Simulation summary

Task: estimate the r2SCAN result for In3Pd4Mg2 (P-3m1, No. 164).
Answer: D(E) averaged from about 0.4 eV below to about 0.4 eV above EF 0.354 states/eV per atom

Q: What does LDA give for V3P (Pm-3n, No. 223) (remark: doubtful: the average over energy may be far from the value at the Fermi level itself, and can even change the other way)?
A: The D(E) averaged from about 0.4 eV below to about 0.4 eV above EF is 0.820 states/eV per atom.

Task: estimate the vdW-DF result for a Re_Sc center in rock salt ScN (1-in-16 replacement) (remark: doubtful: it includes the strain energy of another functional's geometry).
Answer: ΔE_sub 4.44 eV

Q: What does HSE06 give for the (110) surface of CrZn4 (I4/m) (8.4 Å film) (remark: doubtful)?
A: The spin polarisation of the electronic states near the Fermi level is -29.79 %.

Task: estimate the PBEsol result for a (001)-oriented surface of AuBa2Se (Cmcm, No. 63) (thickness t = 11.8 Å).
Answer: D(E) averaged from about 0.2 eV below to about 0.2 eV above EF 0.661 states/eV per atom

Q: What does r2SCAN give for orthorhombic antiperovskite Ba3GeO?
A: The average volume per atom is 31.1 Å³/atom.

Task: estimate the PBEsol result for a Ge_Au center in Au2Nb3 (I4/mmm, No. 139) (1-in-10 replacement).
Answer: D(E) averaged from about 0.4 eV below to about 0.4 eV above EF 0.595 states/eV per atom

Q: What does r2SCAN give for a (110) slab of Ru2WTi3 (thickness ≈ 9 Å, Co substituted for the outermost Ru) (remark: doubtful)?
A: The net magnetization is 0.24 Bohr magnetons per atom.